Formula & Theory & Remark & Result \\
\hline
film of BaO(100) (Fm$\bar{3}$m) on BaMgF$_{4}$(010) (Cmc2$_{1}$) & r2SCAN+rVV10 & - & work of separation 0.470 J/m²; shortest distance across 2.56 Å; interface dipole -0.844 eV \\
film of ZnSe(110) (F$\bar{4}$3m) on GeO$_{2}$(110) (P4$_{2}$/mnm) & r2SCAN+rVV10 & - & work of separation 0.311 J/m²; shortest distance across 2.11 Å; interface dipole 0.0304 eV \\
film of Sr$_{2}$Sn(100) (Pnma) on CuGaSe$_{2}$(103) (I$\bar{4}$2d) & r2SCAN+rVV10 & - & work of separation 1.57 J/m²; shortest distance across 2.65 Å; interface dipole -2.97 eV \\
Fm-3m TaC(100) on C2/m As2Te3(001) & r2SCAN+rVV10 & this method failed a lab check: work of separation & work of separation 0.956 J/m² \\
Pnma Ni2Si(001) on P63/mmc NiSb(10-11) & r2SCAN+rVV10 & - & work of separation 2.86 J/m²; shortest distance across 2.15 Å; contact potential 0.0816 eV \\
R-3m NaHoS2(10-14) on Ia-3 La2O3(110) & r2SCAN+rVV10 & - & work of separation 1.13 J/m²; shortest distance across 2.14 Å; interface dipole 2.15 eV \\
film of Th$_{3}$Sb$_{4}$(110) (I$\bar{4}$3d) on BeS(110) (F$\bar{4}$3m) & r2SCAN+rVV10 & - & work of separation 0.790 J/m²; shortest distance across 2.40 Å; interface dipole 0.0402 eV \\
film of CrB(010) (Cmcm) on WC(10$\bar{1}$0) (P$\bar{6}$m2) & r2SCAN+rVV10 & - & work of separation 6.73 J/m²; shortest distance across 2.09 Å; contact potential -1.18 eV \\